Simulation summary

- NbPd3 on GaN(000-1): r²SCAN interfacial energy 1.55 J/m2
- R-3m BaSiF6(10-10) on I-42d SiO2(110): r2SCAN+rVV10 shortest nearest-neighbor distance across the interface 1.59 Å
- SrNb2O6(010) (P21/c)/Cu2ZnGeS4(110) (I-42m) heterojunction: r2SCAN+rVV10 with HSE06 band edges VBM of SrNb2O6 relative to Cu2ZnGeS4 -2.41 eV, CBM of SrNb2O6 relative to Cu2ZnGeS4 0.44 eV
- ScAl3N4(010) (Cm) [wurtzite (11-20)]/Al5C3N(0001) (P63/mmc) heterojunction: r2SCAN+rVV10 with HSE06 band edges VBM of ScAl3N4 relative to Al5C3N -1.11 eV, CBM of ScAl3N4 relative to Al5C3N 1.62 eV
- La2SiO5(100) (P21/c)/Ca3VN3(100) (Cmcm) heterojunction: r2SCAN+rVV10 with HSE06 band edges VBM of La2SiO5 relative to Ca3VN3 -3.91 eV, CBM of La2SiO5 relative to Ca3VN3 0.42 eV
- Rh(110) (Fm-3m) on a CuAlS2(110) (I-42d) substrate: r2SCAN+rVV10 (remark: this method failed a lab check: work of separation) work of interfacial separation 2.49 J/m2
- Pnma Ca2Si(100) on P212121 KAs(001): r2SCAN+rVV10 with HSE06 band edges VBM of Ca2Si relative to KAs 1.17 eV, CBM of Ca2Si relative to KAs 0.50 eV
- Mo2B contact to CdTe(001): r²SCAN interfacial energy 1.58 J/m2